Simulation summary

With HSE06-D3//r2SCAN+rVV10, we obtain for CH2/α-quartz SiO2(0001), geminal silanol density 9.7 nm⁻² (coverage 0.70 per nm², reacted: CH3O (with OH from the surface, on Si)) (remark: the same calculation in r2SCAN+rVV10 missed its lab check; other products may be lower) an adsorption energy of the reacted state relative to the gas-phase molecule (negative if exothermic) of -2.76 eV.